Computed values

According to r²SCAN+rVV10, a nonpolar o-phase (Pbcn) ZrO2 (100) film with 5 layers of metal ions and vacuum on both sides (indexed on a 5.0 × 5.6 × 5.2 Å cell, bare) (remark: not checked against measurements; the Pbcn crystal isn't quite a minimum; it may have no barrier to the lower form; only metastable) has a ΔE above the lowest-energy configuration found for the same film of 198 meV per cation.